DFT results

At the DD-r2SCAN level, a Ni substitutional on Mg (Ni_Mg) in MgO (ground-state structure at each charge state q) (remark: not checked against measurements) shows a relaxation volume ΔV_rel of the +1 charge state, Fermi energy at the valence band edge of -1.9 Å^3 and a relaxation volume for q = +1, EF at the CBM of 8.5 Å^3.

According to r²SCAN, the Bi-N pair (Bi_Si–N_i) in Si (ground-state structure at each charge state q) has a V_rel (q = 0) of 23.2 Å^3, a lower bound over defect orientations of the formation energy change per unit tensile biaxial strain in the (001) plane, defect charge 0 of -208 meV/%, a largest (most positive or least negative) strain derivative of the formation energy among defect orientations, (001) biaxial tension, q = 0 of -118 meV/%, a rate of change of the formation energy with uniaxial-stress tensile strain along [110], q = 0, lowest value over orientations of -140 meV/% and a rate of change of the formation energy with uniaxial-stress tensile strain along [110], q = 0, highest value over orientations of -27 meV/%.